hexagonal La2GaAl2Si (P-6m2) by DFT (r2SCAN) (remark: metallic, and in good metals electrons carry most of the heat) → bulk over shear modulus 1.30, longitudinal sound speed 5.53 km/s, transverse sound speed 3.41 km/s, mean sound speed 3.76 km/s, Debye temperature 389 K, minimum lattice thermal conductivity 0.83 W/(m K)
trigonal CaLaPd2P2 (P-3m1) by DFT (r2SCAN) (remark: metallic, and in good metals electrons carry most of the heat) → bulk over shear modulus 2.21, longitudinal sound speed 4.98 km/s, transverse sound speed 2.65 km/s, mean sound speed 2.96 km/s, Debye temperature 322 K, minimum lattice thermal conductivity 0.76 W/(m K)
Ta4Ga2CN (P-3m1) by DFT (r2SCAN) (remark: metallic, and in good metals electrons carry most of the heat) → bulk over shear modulus 1.93, longitudinal sound speed 5.33 km/s, transverse sound speed 2.95 km/s, mean sound speed 3.29 km/s, Debye temperature 407 K, minimum lattice thermal conductivity 1.1 W/(m K)
orthorhombic HfFeP (Pnma) by DFT (r2SCAN) (remark: metallic, and in good metals electrons carry most of the heat) → bulk over shear modulus 1.58, longitudinal sound speed 5.50 km/s, transverse sound speed 3.22 km/s, mean sound speed 3.57 km/s, Debye temperature 441 K, minimum lattice thermal conductivity 1.1 W/(m K)